Computed values

orthorhombic Ir1 Sc1 Sn2 in Cmcm, no. 63, Ir-193 Mossbauer data / r2SCAN meta-GGA / isomer shift against Ir metal (Ir): -0.12 mm/s
tetragonal Hf1 Ir2 Mg1 in P4/mmm, no. 123, Ir-193 Mossbauer data / r2SCAN meta-GGA / isomer shift against Ir metal (Ir): 0.47 mm/s
orthorhombic Ir1 Ni1 Rh2 in Pmmm, no. 47, Ir-193 Mossbauer data / r2SCAN meta-GGA / isomer shift against Ir metal (Ir): 0.72 mm/s
orthorhombic Ba2 Ir1 O3 in Immm, no. 71, Ir-193 Mossbauer data / r2SCAN meta-GGA / isomer shift against Ir metal (Ir): -0.49 mm/s
orthorhombic Ga1 Ir1 Sr3 in Pmmn, no. 59, Ir-193 Mossbauer data / r2SCAN meta-GGA / isomer shift against Ir metal (Ir): 1.59 mm/s
monoclinic B1 Ir1 Pd1 in P2_1/m, no. 11, Ir-193 Mossbauer data / r2SCAN meta-GGA / isomer shift against Ir metal (Ir): -0.11 mm/s
K2AgIrCl6 in R-3, 193Ir Mössbauer spectrum / r²SCAN+rVV10 / isomer shift against Ir metal (Ir): -2.12 mm/s
tetragonal Ir1 La1 N1 Si1 in P4/nmm, no. 129, Ir-193 Mossbauer data / r2SCAN meta-GGA / isomer shift against Ir metal (Ir): 0.15 mm/s
hexagonal Ir1 Mg1 Si1 Zn1 in P6_3mc, no. 186, Ir-193 Mossbauer data / r2SCAN meta-GGA / isomer shift against Ir metal (Ir): 0.66 mm/s
Mg3IrCu2In3 in P-62m, 193Ir Mössbauer spectrum / r2SCAN meta-GGA / isomer shift against Ir metal (Ir): -0.19 mm/s
orthorhombic Ca2 Ir1 Rh1 Si2 in Ibam, no. 72, Ir-193 Mossbauer data / r2SCAN meta-GGA / isomer shift against Ir metal (Ir): 0.18 mm/s
cubic Hf1 Ir1 Mg1 Pt1 in F-43m, no. 216, Ir-193 Mossbauer data / r2SCAN meta-GGA / isomer shift against Ir metal (Ir): 1.14 mm/s / quadrupole splitting (Ir): 0.00 mm/s
hexagonal Ir1 Zn3 in P6_3/mmc, no. 194, Ir-193 Mossbauer data / r2SCAN meta-GGA / isomer shift against Ir metal (Ir): -0.51 mm/s
rhombohedral Ir3 La2 Si1 in R-3m, no. 166, Ir-193 Mossbauer data / r2SCAN meta-GGA / isomer shift against Ir metal (Ir): 0.55 mm/s
tetragonal Au1 Ca2 Ir1 in P4/mmm, no. 123, Ir-193 Mossbauer data / r2SCAN meta-GGA / isomer shift against Ir metal (Ir): 1.19 mm/s
hexagonal In3 Ir2 La3 in P-62m, no. 189, Ir-193 Mossbauer data / r2SCAN meta-GGA / isomer shift against Ir metal (Ir): 1.67 mm/s
Ca2IrCu2 in C2/c, 193Ir Mössbauer spectrum / r2SCAN meta-GGA / isomer shift against Ir metal (Ir): 1.17 mm/s
tetragonal Ge4 Ir1 Ru3 Y2 in P-4m2, no. 115, Ir-193 Mossbauer data / r2SCAN meta-GGA / isomer shift against Ir metal (Ir): -0.50 mm/s
tetragonal B4 Ir4 Sm1 in P4_2/n, no. 86, Ir-193 Mossbauer data / r2SCAN meta-GGA / isomer shift against Ir metal (Ir): 0.10 mm/s
cubic Ir1 Mn1 Rh1 Ti1 in F-43m, no. 216, Ir-193 Mossbauer data / r2SCAN meta-GGA / isomer shift against Ir metal (Ir): 0.87 mm/s / quadrupole splitting (Ir): 0.00 mm/s
orthorhombic Al5 Ir1 La1 Pt1 in Imm2, no. 44, Ir-193 Mossbauer data / r2SCAN meta-GGA / isomer shift against Ir metal (Ir): 1.16 mm/s
tetragonal Hf1 Ir1 Pd2 in P4/mmm, no. 123, Ir-193 Mossbauer data / r2SCAN meta-GGA / isomer shift against Ir metal (Ir): 0.38 mm/s
orthorhombic Ge2 Ir1 Pr1 in Immm, no. 71, Ir-193 Mossbauer data / r2SCAN meta-GGA / isomer shift against Ir metal (Ir): 0.06 mm/s
tetragonal Ca2 Ir1 La2 in P4/mmm, no. 123, Ir-193 Mossbauer data / r2SCAN meta-GGA / isomer shift against Ir metal (Ir): 3.71 mm/s